When the reaction Ga(C2H5)* + F* + Zn(C2H5)2(g) → Ga(C2H5)2* + ZnF(C2H5)(g) at a top Ga atom (originally bonded to 3 F and 2 O) on fluorinated β-Ga2O3(010) with 11.6×10¹⁴ F/cm² (1.37 nm^2 surface supercell) is calculated with rev-vdW-DF2//r2SCAN+rVV10 (remark: not checked against measurements; a state may be metastable; the surface is metastable, as it has a lower form), the reaction energy for uptake of the ligand is 0.60 eV.

We ran r2SCAN+rVV10 on the reaction ZrH* + F* + SiH4(g) → ZrH2* + SiH3F(g) at a top Zr atom (originally bonded to 6 F) on β-phase ZrF4(100) (1.54 nm^2 surface supercell) (remark: not checked against measurements) and found that its reaction energy for uptake of the ligand is 1.03 eV.

We ran HSE06-D3(BJ)//r2SCAN+rVV10 on the reaction Cr(acac)* + Hacac(g) → Cr(acac)2* + H* (on O) at a top Cr atom (originally bonded to 5 O) on bare Cr2O3(01-12) surface (1.32 nm^2 surface supercell) (remark: not checked against measurements; a state may be metastable; crowded by its periodic images) and found that its reaction energy for uptake of the ligand is -1.51 eV.

When the reaction Zr(acac)2* + F* + Hacac(g) → Zr(acac)3* + HF(g) at a top Zr atom (originally bonded to already come out onto the surface, 6.4 Å from its site, and has 6 F) on fluorinated monoclinic ZrO2(-111), with 18.0 F per nm² (in a rebuilt form of the surface, 1.33 nm² cell) is calculated with HSE06-D3(BJ)//r2SCAN+rVV10 (remark: not checked against measurements; crowded by its periodic images; includes a rearrangement of the surface; the surface has many rebuilt forms, and lower ones may exist; the surface is metastable, as it has a lower form), the reaction energy for uptake of the ligand is 0.10 eV.